With vdW-DF2, we obtain for the KZrF₅ (001) surface (Immm, #71) (13.7 Å thick film) an E_vac − E_VBM of 9.80 eV.
With DFT (PBEsol), we obtain for the GeSi₃ (100) surface (Pmmn, #59) (slab thickness 9.7 Å, H-passivated) an E_vac − E_VBM of 4.59 eV.